Calculated properties

Formula & Space group & Case & Method & Ionization potential [eV] \\
\hline
trigonal AlGaInAs₃ (112̄0) & P3m1 & 4.1 Å thick & hybrid DFT (HSE06) & 5.79 \\
tetragonal Hg₃SnSe₄ (100) & I4̄2m & 6.3 Å thick & DFT-PBEsol & 5.51 \\